- trimolybdenum silicide (Pm-3n, #223), vanadium-on-molybdenum substitution: r2SCAN Bader charge of V 0.87 e, magnetic moment of V 0 μB, relaxation volume -2.5 Å³, shortest V-Mo distance 2.39 Å, shortest V-Si distance 2.70 Å